DFT results

SnSiGe2 in R3m, #160, -2% biaxial strain in the (0001) plane | GGA-PBEsol | strain normal to the (0001) plane: 0.949 %
wurtzite MgS, +0.8% biaxial strain in the (0001) plane | GGA-PBEsol | strain normal to the (0001) plane: -0.931 %
FeI2 in P-3m1, -4.5% biaxial strain in the (0001) plane | rev-vdW-DF2 | strain normal to the (0001) plane: 2.738 %
Zr2CN in R-3m, +1% biaxial strain in the (0001) plane | GGA-PBEsol | strain normal to the (0001) plane: -0.641 %
smithsonite (ZnCO3) in R-3c, +1.6% biaxial strain in the (0001) plane | r²SCAN | strain normal to the (0001) plane: -1.557 %
α-quartz SiO2, -1% biaxial strain in the (0001) plane | GGA-PBEsol | strain normal to the (0001) plane: 0.203 %
trigonal Se, -1% biaxial strain in the (0001) plane | PBE+D3(BJ) | strain normal to the (0001) plane: 0.583 %
Ti4InAlC2 in P-6m2, #187, +3% biaxial strain in the (0001) plane | GGA-PBEsol | strain normal to the (0001) plane: -1.321 %
K5CuSb2 in R-3m, #166, +1.2% biaxial strain in the (0001) plane | GGA-PBEsol | strain normal to the (0001) plane: -0.194 %
MgZn3Se4 in P3m1, +3% biaxial strain in the (0001) plane | GGA-PBE | strain normal to the (0001) plane: -1.839 %
W3MoS8 in P-6m2, #187, +4.5% biaxial strain in the (0001) plane | PBE+D3(BJ) | strain normal to the (0001) plane: -1.389 %
Cd5ZnS6 in P3m1, +1% biaxial strain in the (0001) plane | GGA-PBEsol | strain normal to the (0001) plane: -0.870 %